First-principles data

* triclinic cupric tungstate: LDA C33 211 GPa, C44 76.2 GPa, C66 82.1 GPa